Simulation summary

C on Si's site near the interface of nitrided SiO2 on the polar faces of 4H-SiC, 1.1 Å into the 4H-SiC from interface 2, the C face, (000-1), of 4H-SiC against nitrided SiO2, at a site bonded to 2 C + 2 N | TASK (remark: one site in one model; one charge is only metastable; its depth differs with its charge; the same calculation in HSE06 missed its lab check) | transition level above valence band of 4H-SiC (-2/-4) 3.59 eV | transition level above valence band of 4H-SiC (-3/-4) 3.61 eV
cubic gallium arsenide, W$_{\mathrm{Ga}}$ defect, charge 0, spin 1/2, about D2d symmetry, nucleus: W with 4 As at 2.45 Å, part of the defect and with the most spin | HSE06 (remark: transition-metal guests' couplings missed their lab check; the ground state is unsure; much of the isotropic part may be the PAW potential's error; the PAW potential made test molecules' isotropic parts too large; the orbital term is left out, and may be large; the isotropic part lacks core polarization; in a test radical the isotropic part was over 25% off the all-electron value) | isotropic ¹⁸³W hyperfine coupling a -51.3 MHz
Sb atom on the Si site of a Si dangling bond backed by three N, near the interface of Si$_3$N$_4$ on the polar faces of GaN, amorphous Si$_3$N$_4$ on GaN(000$\bar{1}$) (N face), interface no. 2, 5.1 Å from the interface into the Si$_3$N$_4$ | r²SCAN (remark: one site in one model; one charge is only metastable; the same calculation in HSE06 missed its lab check) | transition level above valence band of GaN (-1/-2) 2.78 eV
acetic acid adsorbed on bare diamond(100), with symmetric dimers (2×1), coverage 0.99 per nm², reacted: split into C2H3O2 (on C) and H (on C), 1 O-H bond opened | r2SCAN+rVV10 (remark: this method missed its lab check; other products may be lower) | reactive adsorption energy from the gas (negative if exothermic) -4.48 eV
RuCl2(CO)3* → RuCl(CO)3* + Cl* on CsCl-type RuSi(110), Ru/Si termination, 16.5 Ru per nm² precoverage, supercell area of 0.97 nm² | r2SCAN+rVV10//rev-vdW-DF2 (remark: the same calculation in rev-vdW-DF2 missed its lab check on clean surfaces' barriers; the program warned about an electronic state; an adsorbed state may be short-lived; it may split as it lands; no saddle, as the path falls straight to the products; further bonds break past the saddle; the top lies below the separated reactants or products) | energy of the proposed path's top above the adsorbed reactant -0.10 eV
gas-phase dissociation LaCp2(SiH3) → LaCp2 + SiH3 | PBE0-D3(BJ)//ωB97X-D3(BJ) (remark: not checked against measurements) | bond dissociation energy at 0 K 2.53 eV
α-gallium nitride, Li$_{\mathrm{Ga}}$–Sn$_{\mathrm{Ga}}$ pair, charge -1, Cs symmetry, local vibrational mode: the 9th highest of 9, in a phonon gap | r²SCAN | share of the mode's kinetic energy (on the defect's Li) 0.38 | share of the mode's kinetic energy (on an N 2.03 Å from the defect's Li) 0.20 | share of the mode's kinetic energy (on an N 2.04 Å from the defect's Li) 0.09 | share of the mode's kinetic energy (on a nearby Ga, the higher in share of 2 such) 0.07 | share of the mode's kinetic energy (on a nearby Ga, the lower in share of 2 such) 0.07 | share of the mode's kinetic energy (on a nearby Sn) 0.03
amorphous In-Ga-O with In:Ga = 2:1, O atom (of a hydroxyl; neighbours In at 2.11 Å (which has 5 O), In at 2.25 Å (5 O), In at 2.31 Å (6 O); H at 0.989 Å; 0.99 Å from the defect) at interstitial H (charge +1; as a hydroxyl; nearest metals In at 2.5 Å, In at 2.6 Å, Ga at 2.6 Å, In at 2.6 Å and In at 2.7 Å), spectral broadening 1 eV, measured ZnO peak used as the energy calibration standard | r2SCAN with a full core hole (remark: such values missed their lab check; a learned potential made the glass) | onset of the O K-edge absorption (where the cross-section reaches 0.25 Mb) 533.60 eV | centroid of the O K-edge absorption (over 528 to 548 eV) 539.25 eV | peak energy of the O K-edge absorption (1st of 3 peaks) 534.7 eV | peak energy of the O K-edge absorption (2nd of 3 peaks) 537.3 eV | peak energy of the O K-edge absorption (3rd of 3 peaks) 539.9 eV
(0001) face of 4H-SiC fully covered with OH, one on each surface Si atom, ordered monolayer of the aminosilane C10H16F9NSi (O-H* + R-SiMe2(NMe2) → O-SiMe2R* + HNMe2, R = 1H,1H,2H,2H-perfluorohexyl) | optB88-vdW on rev-vdW-DF2 geometries (remark: this kind of calculation missed its lab check; on the hexagonally stacked one of this polytype's two terraces) | packing density with the lowest energy per molecule (out of 2.04, 2.44 and 3.05) 2.04 molecules/nm²
reaction 4 Ti(CH3)Cl3(g) + 3/2 (CH3)2NNH2(g) → TiN(s) + 3 TiCl4(g) + 1/2 HN(CH3)2(g) + CH3NCH2(g) + 2 CH3(g) + 2 CH4(g) + 1/2 NH3(g) | optB88-vdW//rev-vdW-DF2 (remark: this method missed its lab check, putting depositions too far uphill) | electronic reaction energy -1.84 eV | reaction free energy with each gas at 1 bar (200 °C) -4.02 eV | reaction free energy with each gas at 1 bar (300 °C) -4.41 eV | reaction free energy with each gas at 1 bar (400 °C) -4.80 eV
the gas-phase protolysis SiBr2Cl2 + HCl → SiBrCl3 + HBr | r2SCAN-D4//ωB97X-D3(BJ) (remark: the same calculation in ωB97M-V missed its lab check on activation energies) | activation enthalpy at 298 K (from separated reactants, singlet path) 144.7 kJ/mol
amorphous In-Ga-Zn oxide (In:Ga:Zn = 3:2:1), Ga atom (bonded to 5 O; 3.75 Å from the defect) at an O vacancy holding one H (charge -1; as H on metal; the missing O was bonded to 2 In and 1 Ga; nearest metals Ga at 1.9 Å, In at 2.3 Å, In at 2.3 Å, In at 3.3 Å and In at 3.5 Å) | r²SCAN (remark: such values missed their lab check; a learned potential made the glass; it may ionize in a larger cell; metals trap two of the electrons, and in HSE06 such forms are almost never as stable as charge +1; the sign means little, as η is near 1) | quadrupole coupling C_Q of ⁷¹Ga 15.8 MHz | field-gradient asymmetry η 0.91
V_O–S complex near the a-SiO$_2$/1L-MoS$_2$ interface, 1.8 Å into the a-SiO$_2$ from interface 1 | r2SCAN+rVV10 (remark: one site in one model; includes a wider rearrangement of the stack; not checked against measurements) | binding energy (positive if bound) relative to a free S atom (Fermi level at the VBM of monolayer MoS2) 5.23 eV
gas-phase formation of Ru(NH$_2$)$_3$F$_2$ and HF from Ru(NH$_2$)$_2$F$_3$ and NH$_3$ by protonolysis | ωB97X-D3(BJ) | reaction entropy at 298 K and 1 bar 5.1 J/(mol K) | zero-point contribution to the reaction enthalpy -8.9 kJ/mol
product complex of the gas-phase ligand exchange Al(CH3CH(CH3)O)(CH3)2 + GeH4 → AlH(CH3)2 + GeH3OCH(CH3)2, S = 0 | PW6B95-D3(BJ)//ωB97X-D3(BJ) (remark: not checked against measurements) | enthalpy at 298 K relative to the separated reactants 17.4 kJ/mol
gaseous Ir(SiH3), name: (silyl)iridium | G0W0@ωB97X-D3(BJ)//ωB97X-D3(BJ) (remark: not checked against measurements) | binding energy of occupied level 7 (counted from the highest, with levels of like energy grouped) 10.4 eV | binding energy of occupied level 8 (counted from the highest, with levels of like energy grouped) 10.9 eV | binding energy of occupied level 9 (counted from the highest, with levels of like energy grouped) 12.1 eV | binding energy of occupied level 10 (counted from the highest, with levels of like energy grouped) 17.3 eV
Ge•(Si₂Ge) dangling bond near the relaxed Si$_{0.5}$Ge$_{0.5}$(001)/SiO$_2$ boundary, 0.9 Å into the Si0.5Ge0.5 from interface 1, total charge 0, reaction: Ge-H → bare Ge + H in a nearby bond | HISS + transition-state theory with a kT/h prefactor (remark: one path at one site in one model; the same calculation in HSE06 missed its lab check) | log10 of the zero-point-corrected forward rate per second (at 125 °C) -18.0 | log10 of the zero-point-corrected forward rate per second (at 400 °C) -5.1
hydroxylated α-Al2O3(0001), with 15.3 bridging OH per nm², reaction O-H* + Ta(NtBu)(NMe2)3 → O-Ta(NtBu)(NMe2)2* + HNMe2 (first ligand exchange), 1.37 nm² cell | r2SCAN+rVV10 (remark: charges from the smooth valence density) | Bader charge of the reacting H atom at the transition state 0.59 e | Bader charge of the reacting Ta atom at the transition state 2.50 e | Bader charge of the reacting N atom at the transition state -1.24 e
V_O + N near the interface of a-Al$_2$O$_3$ on a-InGa$_3$Zn$_2$O$_8$, 0.4 Å into the a-Al$_2$O$_3$ from interface 2 | HISS (remark: one site in one model; includes a wider rearrangement of the stack; a lower structure may be missing; the defect moves or rebonds away from this site; an unsure charge correction; not checked against measurements) | passivation reaction energy (negative if exothermic) exchanging atoms with N2 molecules (Fermi level at mid-gap of amorphous InGa3Zn2O8) 0.69 eV
amorphous In-Ga-O with In:Ga = 1:2, O atom (bonded to 1 In and 2 Ga; 2.62 Å from the defect) at interstitial H (charge +1; as a hydroxyl; nearest metals Ga at 2.3 Å, In at 2.7 Å, Ga at 3.1 Å, In at 3.3 Å and Ga at 3.3 Å) | LAK on r2SCAN geometries (remark: such values missed their lab check; a learned potential made the glass) | quadrupole coupling C_Q of ¹⁷O 4.29 MHz
unsupported 6-cation-layer HfO$_2$ (001) slab cleaved from the antipolar Pbca phase, Miller indices based on a 10.0 × 5.2 × 5.0 Å unit cell, unpassivated, 2 Al_Hf + 1 V_O per 52 Å² cell, Al in the first subsurface cation layer | r2SCAN on r2SCAN+rVV10 geometries (remark: the same calculation in r2SCAN+rVV10 missed its lab check; includes a move of the O vacancy to the surface; the doped film is only metastable with the dopants in the middle) | segregation energy from the film's middle (negative if favorable) -0.982 eV per Al
β-gallium oxide, Ta$_{\mathrm{Ga}}$ defect, charge +1, spin 1/2, on the Ga site with 6 O at a mean 2.00 Å, about Cs symmetry, nucleus: Ta with 6 O at 1.97 to 2.14 Å, part of the defect and with the most spin | PBEsol on HSE06 geometries (remark: transition-metal guests' couplings missed their lab check; sensitive to the k-mesh; rough, as it's sensitive to the k-mesh; the orbital term is left out, and may be large; the isotropic part lacks core polarization) | axial ¹⁸¹Ta hyperfine coupling b (A∥ = a + 2b) -50.1 MHz
amorphous Ga-Zn-O with Ga:Zn = 1:1, Zn atom (bonded to 4 O; to 5 O without the defect; 3.42 Å from the defect) at interstitial H (charge -1; as H on metal; nearest metals Zn at 1.7 Å, Zn at 1.7 Å, Ga at 2.6 Å, Ga at 3.0 Å and Zn at 3.4 Å) | LAK on r2SCAN geometries (remark: such values missed their lab check; a learned potential made the glass; the structure isn't a minimum in HSE06; usually not the lowest form at this charge) | quadrupole coupling C_Q of ⁶⁷Zn 26.2 MHz
orthorhombic rhodium silicide (Pnma), Ge interstitial migration, short axis b, intermediate axis a, long axis c | r²SCAN | Bader charge of Ge (at the transition state) -0.01 e | magnetic moment of Ge (at the transition state) 0 μB | relaxation volume (at the transition state) 19.4 Å³ | shortest Ge-Si distance (at the transition state) 2.30 Å | shortest Ge-Rh distance (at the transition state) 2.38 Å
the gas-phase silylation Zr(N(CH3)2)4 + SiH4 → Zr(N(CH3)2)3(SiH3) + HN(CH3)2 | ωB97X-D3(BJ) | reaction entropy at 298 K and 1 bar 22.6 J/(mol K) | zero-point contribution to the reaction enthalpy 13.9 kJ/mol
cubic InAl$_3$P$_4$ (P$\bar{4}$3m), Nb$_{\mathrm{Al}}$ defect, ordered alloy | HSE06 (remark: less sure for a partly filled d or f shell; the host's gap may be too narrow) | transition level above valence band (+1/0) 1.02 eV | transition level below conduction band (+1/0) 1.38 eV
Si$_2$N$_2$O in the amorphous state, reaction Si-N + CH3OH → Si-OCH3 + H-N of one molecule with one Si-N bond, one representative scissile bond of 1.69 Å making angles of 90° and 156° at N, first shells: 1 O and 3 N around the attacked Si, 3 Si around the leaving N | rev-vdW-DF2 on r2SCAN+rVV10 geometries (remark: barely checked against measurements; a learned potential made the glass; probably about 0.2 eV too low, to judge by coupled cluster on molecules; the attacked bond doesn't fully break) | transition-state energy (relative to the free gas and the empty glass) 3.31 eV
N$_2$H$_4$* → NH$_2$NH* + H* on Mo(321) precovered with 12.6 NH/nm², cell cross-section 1.11 nm^2 | harmonic transition-state theory on rev-vdW-DF2 (remark: this method missed its lab check on clean surfaces' barriers; any barrier to entering the layer is left out) | log10 of the reaction probability per collision from the gas (300 °C, if the layer doesn't block it) -0.1
2H-aluminum nitride, Be$_{\mathrm{Al}}$–Sc$_{\mathrm{Al}}$ pair, charge +1, spin 1, about C1 symmetry, nucleus: Be with 3 N at 1.67 to 1.71 Å, part of the defect, 2.57 Å from the atom with the most spin | DD-PBE0 on HSE06 geometries | isotropic ⁹Be hyperfine coupling a 3.82 MHz | axial ⁹Be hyperfine coupling b (A∥ = a + 2b) -0.37 MHz | quadrupole coupling eQVzz/h of ⁹Be 1.97 MHz | net spin on the atom (in its Voronoi cell) 0.006 electrons
bixbyite In2O3 (Ia-3), Se on O's site, net spin 0 μB at charge +6 and 1 μB at charge +5 | HSE06 (remark: it has rearranged away from the named sites; one charge is never the lowest (negative U); an unsure charge correction; one vibration describes it poorly; the host also self-traps holes; from an extrapolated curve; such barriers missed their lab check, and real ones can be far lower) | Marcus capture barrier (hole capture at charge +5) 0.16 eV
encounter complex for gas-phase conversion of ReCl$_5$ and AlI$_3$ into ReCl$_4$I and AlClI$_2$ by ligand exchange, spin multiplicity 3 | r2SCAN-D4//ωB97X-D3(BJ) (remark: not checked against measurements; strong spin-orbit coupling is left out) | enthalpy at 298 K relative to the separated reactants -54.1 kJ/mol
(111)-oriented rock-salt SrO/BaO superlattice, space group R$\bar{3}$m, 3 then 1 cation planes repeated, stress-free, pseudocubic axes c ≥ b ≥ a | LDA (remark: the same calculation in PBEsol on the r2SCAN+rVV10 structure missed its lab check) | optical permittivity along a 4.02 | optical permittivity along b 4.02 | optical permittivity along c 4.02